formula & theory & remark & result \\
\hline
orthorhombic W$_{2}$C (101) grown on orthorhombic BaAg$_{2}$ (011) & r²SCAN+rVV10 & - & separation work 2.20 J/m^2; shortest distance across the interface 2.41 Å; contact potential difference Φ(W$_{2}$C) − Φ(BaAg$_{2}$) 1.98 eV \\
crystalline MoN electrode on amorphous HfSiO$_{4}$, with 7 interfacial O atoms per nm² & r²SCAN & a learned potential made the glass; this method failed its lab check & WF_eff 5.829 eV \\